Simulation summary

## gaseous ZrCl(OMe)3⁻, doublet, anion of: chlorotrimethoxozirconium
ωB97X-D3(BJ) results
remark: the ion is at best metastable
zero-point energy: 3.376 eV

## gaseous BBrI⁺, singlet, cation of: bromoiodoboron
ωB97X-D3(BJ) results
zero-point energy: 0.124 eV

## gaseous Ru(dmpd)⁻, triplet, anion of: (2,4-dimethylpentadienyl)ruthenium
ωB97X-D3(BJ) results
zero-point energy: 4.292 eV

## gaseous SiMeCl2⁺, singlet, cation of: dichloro(methyl)silicon
ωB97X-D3(BJ) results
zero-point energy: 1.107 eV
lowest harmonic wavenumber: 20 cm-1
highest harmonic wavenumber: 3178 cm-1

## gaseous TiH3Cl⁺, doublet, rearranged, cation of: chlorotrihydridotitanium
ωB97X-D3(BJ) results
zero-point energy: 0.618 eV
lowest harmonic wavenumber: 182 cm-1
highest harmonic wavenumber: 4051 cm-1

## gaseous Ir(Me-amd)(CO)2⁺, doublet, cation of: dicarbonyl(N,N'-dimethylacetamidinato)iridium
ωB97X-D3(BJ) results
zero-point energy: 4.049 eV

## gaseous Ga(NH2)2, name: diamidogallium
ωB97X-D3(BJ) results
zero-point energy: 1.359 eV
lowest harmonic wavenumber: 169 cm-1
highest harmonic wavenumber: 3684 cm-1

## gaseous GaMe(Me-amd)⁺, singlet, cation of: (N,N'-dimethylacetamidinato)(methyl)gallium
ωB97X-D3(BJ) results
zero-point energy: 4.604 eV

## gaseous IrCp(CO)(NCMe)⁺, doublet, cation of: (acetonitrile)(carbonyl)(cyclopentadienyl)iridium
ωB97X-D3(BJ) results
zero-point energy: 3.854 eV

## gaseous Si(NMe2)3(OH)⁺, doublet, cation of: tris(dimethylamino)(hydroxy)silane
ωB97X-D3(BJ) results
zero-point energy: 7.197 eV

## gaseous AsH2(OMe), name: methoxyarsine
ωB97X-D3(BJ) results
zero-point energy: 1.589 eV
lowest harmonic wavenumber: 177 cm-1
highest harmonic wavenumber: 3131 cm-1

## gaseous InMe3(C2H4)⁻, doublet, anion of: (ethylene)trimethylindium
ωB97X-D3(BJ) results
zero-point energy: 4.188 eV